First-principles data

[PBEsol] monoclinic potassium silver cadmium sulfide KAgCdS₂ (P2/c), neutral missing potassium atom, 30-site supercell, all Δμ = 0 relative to the elemental phases: defect formation energy = 3.37 eV